GAM run on tetragonal CuGaAl (P4/nmm), (101) facet, 9.9 Å film finished: density of states within about 0.2 eV of the Fermi level = 0.452 states/eV per atom
r2SCAN run on cubic Cu₃Ge (Pm-3m), (311) facet, 6.6 Å film finished: density of states within about 0.2 eV of the Fermi level = 0.332 states/eV per atom